HSE06 predicts that a substitutional Zn impurity at the In site (ZnIn) (site 1 of 6) in trigonal In3AlN4 [P3m1] (substitution level 1/18) (remark: doubtful: a missing or small moment may come from starting with too little spin, or none) has a calculated widest DOS gap near the Fermi level EF of 0.858 eV, a calculated gap between the highest occupied and lowest unoccupied levels of 0.000 eV, a net spin magnetisation per cell of 0.000 Bohr magnetons and a largest atomic spin magnetic moment of 0.000 Bohr magnetons.
r2SCAN predicts that LiCuIn2S4 [I-4] has a calculated widest DOS gap near the Fermi level EF of 1.149 eV and a calculated gap between the highest occupied and lowest unoccupied levels of 1.149 eV.
HSE06 predicts that a substitutional Mg impurity at the Bi site (MgBi) in tetragonal LaBi2O4I [P4/mmm] (substitution level 1/8) has a calculated widest DOS gap near the Fermi level EF of 2.303 eV and a calculated gap between the highest occupied and lowest unoccupied levels of 0.000 eV.
HSE06 gives a neutral Si-on-Ru antisite (SiRu) (site 1 of 3) in rhombohedral Ta2Ru3Si2 [R3m] (periodic cell with 28 atoms) a calculated widest DOS gap near the Fermi level EF of 0.417 eV, a calculated gap between the highest occupied and lowest unoccupied levels of 0.000 eV and a largest atomic spin magnetic moment of 0.192 Bohr magnetons.
BLYP predicts that a substitutional P impurity at the O site (PO) (6-fold site) in cubic Sr6ZrO8 [Fm-3m] (12.5% P doping) has a calculated widest DOS gap near the Fermi level EF of 2.680 eV and a calculated gap between the highest occupied and lowest unoccupied levels of 0.000 eV.
PBEsol gives Nb substituting for Si in Cu2ZnSiS4 [Pmn21] (1 in 4) (remark: doubtful) a calculated widest DOS gap near the Fermi level EF of 0.810 eV. When undoped Cu2ZnSiS4 (wurtz-stannite, Pmn21) is measured, the band gap is 2.97 eV (300 K, indirect).
CAM-B3LYP predicts that orthorhombic K2CuBr3 [Pnma] has a calculated widest DOS gap near the Fermi level EF of 6.739 eV and a calculated gap between the highest occupied and lowest unoccupied levels of 6.739 eV.
PBEsol predicts that a substitutional P impurity at the Si site (PSi) (site 9 of 9) in monoclinic Ge7Si9 [Cm] (substitution level 1/27) (remark: doubtful: the k-mesh, or the interpolation on it, may be too coarse) has a calculated widest DOS gap near the Fermi level EF of 0.278 eV.
r²SCAN+rVV10 predicts that a substitutional Cl impurity at the F site (ClF) in cubic Cs2CaMnF6 [Fm-3m] (substitution level 1/18) has a calculated widest DOS gap near the Fermi level EF of 4.060 eV and a calculated gap between the highest occupied and lowest unoccupied levels of 4.060 eV.
MGGAC predicts that orthorhombic Hf2WIrO8 [Cmmm] (remark: doubtful: a missing or small moment may come from starting with too little spin, or none) has a calculated widest DOS gap near the Fermi level EF of 0.643 eV and a calculated gap between the highest occupied and lowest unoccupied levels of 0.000 eV.
HSE06 predicts that a substitutional Si impurity at the In site (SiIn) in tetragonal AgInTe2 (silver indium ditelluride) [P-4m2] (substitution level 1/8) has a calculated widest DOS gap near the Fermi level EF of 0.497 eV and a calculated gap between the highest occupied and lowest unoccupied levels of 0.000 eV. As measured, undoped AgInTe2 (I-42d) has a band gap of 1.0 eV.
HSE06 predicts that a substitutional B impurity at the Si site (BSi) in cubic SiO2 (silicon(IV) oxide) [Im-3m] (substitution level 1/8) has a calculated widest DOS gap near the Fermi level EF of 5.983 eV, a calculated gap between the highest occupied and lowest unoccupied levels of 1.011 eV, a net spin magnetisation per cell of 1 Bohr magnetons and a largest atomic spin magnetic moment of 0.199 Bohr magnetons. In experiments on undoped SiO2 (amorphous, fused silica), the band gap is 9.0 eV (298 K).
PBEsol predicts that a neutral Nb vacancy defect (VNb) in cubic Mg4AlNbO8 [F-43m] (periodic cell with 56 atoms) has a calculated widest DOS gap near the Fermi level EF of 3.517 eV and a calculated gap between the highest occupied and lowest unoccupied levels of 0.000 eV.
HSE06 predicts that a neutral Al vacancy defect (VAl) (site 3 of 3) in monoclinic In5Al3As8 [Pm] (periodic cell with 32 atoms) has a calculated widest DOS gap near the Fermi level EF of 0.911 eV and a calculated gap between the highest occupied and lowest unoccupied levels of 0.000 eV.
HSE06 gives orthorhombic Pb8S7Se [Cmmm] a calculated widest DOS gap near the Fermi level EF of 0.666 eV and a calculated gap between the highest occupied and lowest unoccupied levels of 0.666 eV.
HISS gives a substitutional Si impurity at the P site (SiP) (site 2 of 2) in triclinic CsP2H3O6 [P-1] (substitution level 1/4) a calculated widest DOS gap near the Fermi level EF of 4.171 eV, a calculated gap between the highest occupied and lowest unoccupied levels of 3.053 eV, a net spin magnetisation per cell of 1 Bohr magnetons and a largest atomic spin magnetic moment of 0.104 Bohr magnetons.
HSE06+D3(BJ) predicts that a neutral Se vacancy defect (VSe) (site 8 of 8) in trigonal In3Ga5Se8 [P3m1] (periodic cell with 64 atoms) has a calculated widest DOS gap near the Fermi level EF of 0.930 eV and a calculated gap between the highest occupied and lowest unoccupied levels of 0.930 eV.
HSE06 predicts that a substitutional O impurity at the N site (ON) (next to 3 Al and 3 In) in rhombohedral Sc2InAlN4 [R3m] (substitution level 1/16) has a calculated widest DOS gap near the Fermi level EF of 1.873 eV and a calculated gap between the highest occupied and lowest unoccupied levels of 0.000 eV.
LDA gives a substitutional Cd impurity at the Ag site (CdAg) in tetragonal LaAgOSe [P4/nmm] (substitution level 1/8) a calculated widest DOS gap near the Fermi level EF of 0.876 eV and a calculated gap between the highest occupied and lowest unoccupied levels of 0.000 eV.
PBEsol predicts that a neutral P-on-As antisite (PAs) (next to 2 Al and 2 In) in monoclinic In5AlP4As2 [Pm] (periodic cell with 24 atoms) has a calculated widest DOS gap near the Fermi level EF of 0.534 eV and a calculated gap between the highest occupied and lowest unoccupied levels of 0.534 eV.
HSE06 gives a neutral O vacancy defect (VO) (next to 2 Pt and 1 Sn) in a sheet of SnPtO4 (periodic cell with 36 atoms) a calculated widest DOS gap near the Fermi level EF of 2.332 eV and a calculated gap between the highest occupied and lowest unoccupied levels of 2.332 eV.
GW (G₀W₀@r²SCAN) predicts that orthorhombic CsAuTe [Pmma] has a calculated widest DOS gap near the Fermi level EF of 2.075 eV and a calculated gap between the highest occupied and lowest unoccupied levels of 2.075 eV.
r2SCAN predicts that a substitutional Ce impurity at the Nb site (CeNb) in lithium niobite (LiNbO2) (substitution level 1/8) (remark: doubtful: the moment doesn't fit the electron count, so bands are partly filled on this k-mesh) has a calculated widest DOS gap near the Fermi level EF of 0.705 eV and a calculated gap between the highest occupied and lowest unoccupied levels of 0.000 eV.
HSE06 gives a substitutional Rh impurity at the Zn site (RhZn) in hexagonal ZnTe (zinc telluride) [P6_422] (substitution level 1/12) (remark: doubtful: a hybrid seldom loses a moment, so this one has probably kept a false state from its start) a calculated widest DOS gap near the Fermi level EF of 0.333 eV, a calculated gap between the highest occupied and lowest unoccupied levels of 0.000 eV, a net spin magnetisation per cell of 0.000 Bohr magnetons and a largest atomic spin magnetic moment of 0.000 Bohr magnetons. Measurements on undoped ZnTe (phase not stated) find a band gap of 2.26 eV (300 K, direct; zincblende and wurtzite not distinguished).